Calculated properties

Formula & Space group & Case & Functional & Remark & Conduction-band effective mass [m_e] \\
\hline
SrMoO$_4$ & No. 15 & cell parameters taken from HgMoO$_4$ & DFT-PBEsol & - & 1.80 \\
In$_2$Al$_3$As$_3$Sb$_2$ & No. 44 & (001)-plane biaxial strain: +1.5%, cell clamped out of plane & DFT-r2SCAN & - & 0.07 \\
C$_8$H$_8$BrNO$_2$ & No. 4 & - & rVV10 & - & 4.16 \\
AlN & No. 225 & uniaxially strained by -3% along [110] & WC & doubtful & 0.37 \\
B$_2$GaAl$_2$N$_5$ & No. 119 & - & mBJ & - & 0.46 \\
C$_{22}$H$_{14}$N$_2$O$_2$S & No. 15 & ε$_{biax}$ = +1.6% in the (100) plane & r²SCAN+D3(BJ) & doubtful & 4.06 \\
CaBi2SnO6 & R3 & - & LMBJ & - & 0.95 \\
C$_5$H$_6$N$_2$O$_5$ & No. 2 & 1 GPa & HSE06+D3(BJ) & - & 6.45 \\
C2H4N2S2 & P21/c & - & DFT-r2SCAN & - & 1.26 \\
NaIn$_2$Br$_3$ & No. 15 & C2-type order, 56% pairs of dissimilar atoms & DFT-PBEsol & doubtful: it relaxed to a cell whose proportions differ from the given one's by over 8% & 0.37 \\
AgAlGeS$_4$ & No. 82 & uniaxial ε_[001] = +2%, ε$_⊥$ = 0 & DFT-r2SCAN & doubtful & 0.39 \\
CuCN & No. 183 & ε$_{biax}$ = -1.2% in the (11-20) plane & SCAN+rVV10 & doubtful & 0.28 \\
SrPbLa2CoTe2O12 & R3 & - & DFT-r2SCAN & - & 4.10 \\
SbInF$_6$ & No. 148 & - & GAM & doubtful: it relaxed to a cell whose proportions differ from the given one's by over 8% & 0.64 \\
GaB$_2$P$_3$ & No. 44 & - & TASK & - & 0.32 \\
BaSrAl$_2$F$_{10}$ & No. 5 & - & DFT-PBEsol & - & 0.54 \\
MgZrN2 & P3m1 & - & DFT-PBEsol & doubtful & 0.82 \\
Mg$_3$N$_2$ & No. 164 & (11-20)-plane biaxial strain: +3%, cell clamped out of plane & BLYP & - & 0.15 \\
TiO3 & Cmcm & - & GFN1-xTB (tight binding) & doubtful & 4.11 \\
C$_6$F$_4$Cl$_2$ & No. 14 & - & r²SCAN+D3(BJ) & - & 0.72 \\
LiLuPtGe & No. 216 & - & DFT-HSE06 & - & 0.85 \\
Li$_2$O & No. 136 & - & WC & - & 0.57 \\
C$_6$H$_2$Cl$_2$O$_4$ & No. 14 & (001)-plane biaxial strain: +2%, cell clamped out of plane & r²SCAN+D3(BJ) & - & 3.60 \\
Nb$_2$Co$_2$SiGe & No. 115 & - & DFT-r2SCAN & - & 0.25 \\